DFT results

* BaB₂S₄ (P4/nbm, No. 125), temperature: 300: r2SCAN meta-GGA lattice thermal conductivity in its best direction at 300 K by the Boltzmann equation in r2SCAN 18.54 W/(m K), lattice thermal conductivity in r2SCAN at 300 K in the worst direction 3.08 W/(m K), ratio of the lattice thermal conductivity in r2SCAN at 300 K in the best direction to that in the worst 6.0, mean lattice thermal conductivity with one isotope of each element at 300 K by the Boltzmann equation in r2SCAN 8.68 W/(m K), mean width of the phonons, as a share of their frequency, in r2SCAN at 300 K 1.6 %, share of the lattice thermal conductivity that is tunnelling between modes at 300 K by the Boltzmann equation in r2SCAN 2 %
* ZnGa₂TiN₄ (Pmn2₁, No. 31), temperature: 300: r2SCAN meta-GGA lattice thermal conductivity in its best direction at 300 K by the Boltzmann equation in r2SCAN 58.41 W/(m K), mean lattice thermal conductivity with one isotope of each element at 300 K by the Boltzmann equation in r2SCAN 57.29 W/(m K), share of the heat-carrying phonons' scattering that is by four-phonon collisions at 300 K by the Boltzmann equation in r2SCAN 4 %, free path beyond which half of the heat is carried at 300 K by the Boltzmann equation in r2SCAN 321.1 nm